Calculated properties

tetragonal CsCo2P2 in I4/mmm, tetragonal, -1.6% uniaxial deformation along [001]
functional: HSE06 hybrid DFT
D(E) averaged from about 0.2 eV below to about 0.2 eV above EF: 0.192 states/eV per atom
strain energy: 1.273 meV per atom
uniaxial stress σ (positive in tension): -1.338 GPa

ZnIn2SiO6 in R3
functional: DFT (PBEsol)
remark: without LO-TO splitting
highest-frequency Γ mode without LO–TO splitting: 687 cm-1

cubic Nb3Pd in Pm-3n, cubic, at the lattice parameters of V3Pd
functional: optPBE-vdW
lowest Γ-point phonon frequency excluding acoustic modes (imaginary reported as negative): 101.0 cm-1

orthorhombic BaSrAg4 in Immm, orthorhombic, at the lattice parameters of BaSrCu4
functional: r2SCAN meta-GGA
theoretical bandgap energy: 0.0 eV